Q: What does DFT-PBEsol give for CuCoO₂ (No. 123) (remark: not the ground state; doubtful: it includes the strain energy of another functional's geometry)?
A: The ΔEf is -0.57 eV atom⁻¹.

Q: What does DFT-PBE give for Pb₃SnTe₄ (No. 123)?
A: The ΔEf is -0.38 eV atom⁻¹.

Task: estimate the rev-vdW-DF2 result for FeCuO₄ (No. 38).
Answer: ΔEf -0.70 eV atom⁻¹

Q: What does DFT-PBEsol give for La₂ScAlO₆ (No. 148)?
A: The ΔEf is -3.53 eV atom⁻¹.